Computed values

Fe2GaVO6 (space group R3) was studied in r2SCAN+U, where its maximum magnetic moment on an individual atom equals 3.94 Bohr magnetons, its saturation magnetization equals 0.93 T and its min(E_non-FM) − EFM equals -118 meV per magnetic atom.